{"compound": "TiSn2S5Se", "space_group": "P3m1", "method": "PBE", "remark": "doubtful", "electron band mass [m_e]": 1.00}
{"compound": "ordered Na0.5Li0.5S", "space_group": "P-3m1", "method": "PBEsol+D3(BJ)", "electron band mass [m_e]": 0.52}
{"compound": "InGaAl2S6", "space_group": "Cm", "method": "PBE", "remark": "doubtful", "electron band mass [m_e]": 0.46}
{"compound": "ordered Ge1.5Si1.5N4", "space_group": "Pm", "system": "(100) in-plane biaxial strain of -2.4%", "method": "PBE+D3(BJ)", "electron band mass [m_e]": 0.43}
{"compound": "cubic barium titanate", "system": "shear strain of +5.4% between the [001] and [110] directions", "expt.": "unstrained BaTiO3 (P4mm): electron mass = 6.5 m_e", "method": "r²SCAN", "electron band mass [m_e]": 0.63}
{"compound": "RbPbI2Br", "space_group": "Pmmm", "system": "under an applied pressure of 1.5 GPa", "method": "revTPSS", "electron band mass [m_e]": 0.25}
{"compound": "Ti2Si3C5", "space_group": "P3m1", "system": "under an applied pressure of 2 GPa", "method": "r²SCAN", "electron band mass [m_e]": 0.69}
{"compound": "ilmenite-type MnNiO3", "system": "uniaxial [1-100] strain of +4.5%", "method": "PW91", "remark": "not the ground state; doubtful", "electron band mass [m_e]": 2.31}
{"compound": "CsLiMoSe4", "space_group": "F-43m", "method": "PBEsol", "electron band mass [m_e]": 3.29}
{"compound": "NbS2Cl2", "space_group": "C2/m", "method": "GLLB-SC", "electron band mass [m_e]": 1.91}
{"compound": "GeCO4", "space_group": "C2", "method": "PBE", "electron band mass [m_e]": 0.63}
{"compound": "Y2GeSiO7", "space_group": "Cm", "method": "PBEsol", "electron band mass [m_e]": 0.47}
{"compound": "ordered Sn0.25Ge0.75Se", "space_group": "Pm", "system": "shear strain of +2.25% between the [010] and [001] directions", "method": "LAK", "electron band mass [m_e]": 0.24}
{"compound": "ordered Si2.5Ge0.5N4", "space_group": "Pm", "method": "PBE", "electron band mass [m_e]": 0.46}
{"compound": "KInP2S7", "space_group": "C2", "system": "(010) in-plane biaxial strain of +1.5%", "method": "PBEsol", "electron band mass [m_e]": 1.38}
{"compound": "lithium niobate (LiNbO3)", "space_group": "C2/m", "system": "uniaxial [010] strain of -0.5%", "method": "r2SCAN+rVV10", "electron band mass [m_e]": 1.32}
{"compound": "CdZnTe2", "space_group": "P3m1", "method": "GLLB-SC", "electron band mass [m_e]": 0.10}
{"compound": "Os4GeSi3", "space_group": "R3", "system": "-3% biaxial strain in the (11-20) plane", "method": "mBJ", "remark": "doubtful", "electron band mass [m_e]": 0.89}
{"compound": "ordered Ge0.5Si0.5O2", "space_group": "C2", "system": "+1.5% equibiaxial strain in (001), other strain components zero", "method": "PBE", "electron band mass [m_e]": 0.59}
{"compound": "Ag3AsO3", "space_group": "R3c", "system": "-2% biaxial strain in the (0001) plane", "method": "AM05", "electron band mass [m_e]": 1.00}
{"compound": "zinc-blende cadmium telluride", "system": "uniaxial [110] strain of +2.4%, laterally clamped", "expt.": "unstrained CdTe (cubic, F-43m): electron mass = 0.096 m_e", "method": "PBE", "electron band mass [m_e]": 0.05}
{"compound": "Sc2BiAlO6", "space_group": "P-6m2", "method": "r²SCAN", "remark": "doubtful", "electron band mass [m_e]": 2.31}
{"compound": "titanium orthosilicate (TiSiO4)", "space_group": "P-42_1m", "method": "LDA", "electron band mass [m_e]": 1.95}
{"compound": "Ba3Si6N4O9", "space_group": "P3", "system": "+3% equibiaxial strain in (0001), other strain components zero", "method": "PBEsol", "electron band mass [m_e]": 0.41}
{"compound": "O3-sodium cobalt oxide", "system": "uniaxial [1-100] strain of +2%", "method": "WC", "electron band mass [m_e]": 1.12}
{"compound": "Mg2HfGeO6", "space_group": "R3", "method": "LDA", "electron band mass [m_e]": 0.49}
{"compound": "ordered Sc0.4In0.4Al0.2N", "space_group": "Cm", "method": "PBEsol", "electron band mass [m_e]": 0.56}
{"compound": "NaSbBr4", "system": "sheet, on the lattice of AgSbBr4", "method": "PW91", "electron band mass [m_e]": 0.45}
{"compound": "beta-quartz silica", "system": "+1.5% equibiaxial strain in (10-10), other strain components zero", "expt.": "SiO2 (amorphous): electron mass = 0.5 m_e (film, tunnelling effective mass, thermally grown thin oxide, Fowler-Nordheim tunnelling)", "method": "PBEsol", "electron band mass [m_e]": 0.52}
{"compound": "Ag2BiS3", "space_group": "P21/c", "method": "PBE", "remark": "doubtful", "electron band mass [m_e]": 1.05}
{"compound": "Sn2CN4", "space_group": "Aea2", "method": "PBEsol", "electron band mass [m_e]": 0.60}
{"compound": "MgBi2TiO6", "space_group": "R3", "method": "RPBE", "electron band mass [m_e]": 0.92}